- Pt3S2Se4 (C2/m, monoclinic), 2D sheet, 2 layers: PBE+D3(BJ) cleaving energy 0.7 J/m²
- InS (P63/mmc), sheet, 4 layers: PET-OMAD-S+D3(BJ) (machine-learned potential) cleaving energy 0.5 J/m²
- SnSSe (Cm, monoclinic), 2D sheet, 2 layers: PET-OMat-S+D3(BJ) (machine-learned potential) cleaving energy 0.3 J/m²
- WMo2S3Se3 (Cm), sheet, 1 layer: PBE+D3(BJ) cleaving energy 0.5 J/m²
- Bi3SbTe6 (Cm, monoclinic), 2D sheet, 1 layer: PET-OMat-S+D3(BJ) (machine-learned potential) cleaving energy 0.4 J/m²
- 2H-MoTe2, 2D sheet, 1 layer: LDA cleaving energy 0.2 J/m²
- 1T-TiSe2, 2D sheet, 1 layer: LDA cleaving energy 0.3 J/m²
- Sb4S3Te3 (Cm, monoclinic), 2D sheet, 2 layers: MACE-MPA-0+D3(BJ) (machine-learned potential) cleaving energy 0.4 J/m²
- 2H-WS2 (P63/mmc, hexagonal), 2D sheet, 4 layers: PET-OMAD-S+D3(BJ) (machine-learned potential) cleaving energy 1.0 J/m²
- TaSe2 (P63/mmc), sheet, 2 layers: LDA cleaving energy 0.2 J/m²
- In2SeS (R3m), sheet, 3 layers: PBE+D3(BJ) cleaving energy 0.3 J/m²
- WMoSe4 (Pmmn, orthorhombic), 2D sheet, 4 layers: CHGNet 0.3.0+D3(BJ) (machine-learned potential) cleaving energy 0.5 J/m²